Simulation summary

InMgPt2, slab model of the (100) surface, ~8 Å slab cut parallel to {110} of the tetragonal parent structure, with Cd occupying the outermost In sites; r2SCAN; electronic DOS in a window of about ±0.2 eV centered on the Fermi energy: 0.381 states/eV per atom
AuHf2Rh2 (P4/mbm); r2SCAN+SOC (remark: doubtful); electronic DOS in a window of about ±0.2 eV centered on the Fermi energy: 0.721 states/eV per atom